Computed values

Q: What does PET-OMAD-S (machine-learned potential) give for a substitutional Zr impurity at the Ti site in CrTi₂Ge₂ (P4/mbm, #127) (on 1 of 12 sublattice sites)?
A: The substitution energy E_sub is -0.04 eV.

Q: What does GGA-PBEsol give for V substituting for Ti (next to 3 Al, 12 Mn and 1 Ti) in Ti3Mn8Al (P3m1) (1 in 9)?
A: The substitution energy E_sub is 0.59 eV.

Q: What does HSE give for a substitutional S impurity at the As site (site 2 of 5) in Ga₂Al₄As₅Sb (Cm, #8) (on 1 of 15 sublattice sites) (remark: doubtful: it includes the strain energy of another functional's geometry)?
A: The substitution energy E_sub is 0.70 eV.

Q: What does GGA-PBEsol give for a substitutional Ni impurity at the Si site (next to 3 Hf and 6 Pt) in Hf₃Pt₄Si₄ (C2/m, #12) (on 1 of 12 sublattice sites)?
A: The substitution energy E_sub is 1.55 eV.

Task: estimate the r²SCAN result for a substitutional I impurity at the Te site in Ag₂ZnSnS₃Te (P1, #1) (on 1 of 5 sublattice sites).
Answer: substitution energy E_sub 0.05 eV

Q: What does r2SCAN+rVV10 give for a substitutional As impurity at the Sn site in rock salt stannous selenide (Fm3̄m, #225) (on 1 of 16 sublattice sites) (remark: doubtful: the cells may differ in a second way, such as a distortion that only some of them made, so their differences needn't come from the stated change)?
A: The substitution energy E_sub is 1.55 eV.

Task: estimate the HSE result for a substitutional Ga impurity at the Pd site in TiPd₂ (I4/mmm, #139) (on 1 of 18 sublattice sites).
Answer: substitution energy E_sub -0.69 eV

Q: What does vdW-DF2 give for a substitutional Sn impurity at the Sb site (site 2 of 3) in ordered InAs₀.₄Sb₀.₆ (Cm, #8) (on 1 of 9 sublattice sites) (remark: doubtful: it includes the strain energy of another functional's geometry)?
A: The substitution energy E_sub is 0.76 eV.

Q: What does AM05 give for Sb substituting for Sn in SrMg2SnSi (I4mm) (1 in 5) (remark: doubtful: it includes the strain energy of another functional's geometry)?
A: The substitution energy E_sub is -0.26 eV.

Task: estimate the GGA-PBEsol result for a substitutional Ba impurity at the Sr site in SrFe₂OSe₂ (Pmmn, #59) (on 1 of 4 sublattice sites) (remark: not the ground state).
Answer: substitution energy E_sub 0.09 eV

Task: estimate the LDA result for a substitutional I impurity at the Se site (site 1 of 2) in Hg₂Zn₃S₃Se₂ (R3m, #160) (on 1 of 8 sublattice sites) (remark: doubtful: it includes the strain energy of another functional's geometry).
Answer: substitution energy E_sub 0.62 eV

Q: What does GGA-PBEsol give for a substitutional In impurity at the Nb site in niobium(II) sulfide (P3̄m1, #164) (on 1 of 18 sublattice sites)?
A: The substitution energy E_sub is 3.19 eV.

Q: What does r²SCAN give for a substitutional Cd impurity at the Bi site in GeBi₂Te₄ (R3̄m, #166) (on 1 of 8 sublattice sites) (remark: doubtful: it includes the strain energy of another functional's geometry)?
A: The substitution energy E_sub is 0.22 eV.

Q: What does r2SCAN+rVV10 give for Co substituting for Al in PdAl (P213) (1 in 16)?
A: The substitution energy E_sub is 2.36 eV.

Q: What does PET-OMat-S+D3(BJ) (machine-learned potential) give for a substitutional Pb impurity at the In site (site 3 of 4) in In₄Al₃As₂Sb₅ (Cm, #8) (on 1 of 12 sublattice sites)?
A: The substitution energy E_sub is 0.80 eV.

Q: What does r2SCAN-L give for Sn substituting for Sb in Sr2PtNSb (P4/mmm) (1 in 6) (remark: doubtful: it includes the strain energy of another functional's geometry)?
A: The substitution energy E_sub is 1.08 eV.

Q: What does PET-OMat-S (machine-learned potential) give for a substitutional vanadium impurity at the Ta site in 1T-tantalum disulphide (P3̄m1, #164) (on 1 of 9 sublattice sites) (remark: doubtful: it includes the strain energy of another functional's geometry)?
A: The substitution energy E_sub is 0.26 eV.

Task: estimate the SevenNet-0 (machine-learned potential) result for a substitutional Pb impurity at the In site (site 2 of 2) in In₂GaP₃ (R3, #146) (on 1 of 16 sublattice sites).
Answer: substitution energy E_sub 1.05 eV

Task: estimate the GGA-PBEsol result for a substitutional P impurity at the N site in Ta₄Al₂CN (P3̄m1, #164) (on 1 of 4 sublattice sites).
Answer: substitution energy E_sub 2.87 eV

Task: estimate the OFR2 result for a substitutional Mo impurity at the Pd site (site 1 of 2) in D022 TaPd₃ (I4/mmm, #139) (on 1 of 27 sublattice sites) (remark: doubtful: it includes the strain energy of another functional's geometry).
Answer: substitution energy E_sub 1.61 eV

Q: What does HSE give for a substitutional S impurity at the Br site (site 2 of 2) in FeZrBr₆ (C2/m, #12) (on 1 of 24 sublattice sites) (remark: doubtful: it includes the strain energy of another functional's geometry)?
A: The substitution energy E_sub is 2.34 eV.

Task: estimate the GGA-PBEsol result for a substitutional Cd impurity at the Al site in Co₂Al₂Si (P3̄m1, #164) (on 1 of 12 sublattice sites).
Answer: substitution energy E_sub 1.75 eV

Task: estimate the r²SCAN result for a substitutional Ti impurity at the vanadium site in 211 MAX phase vanadium aluminium carbide (on 1 of 16 sublattice sites).
Answer: substitution energy E_sub -0.38 eV

Q: What does GGA-PBEsol give for Al substituting for Ga (8-fold site) in CaRhGa3 (I4mm) (1 in 15)?
A: The substitution energy E_sub is -0.13 eV.